Compound & Space group & Case & Theory & Specific surface energy [J/m^2] \\
\hline
As2BaO8Sn & #12 & (201) facet & r²SCAN & 0.72 \\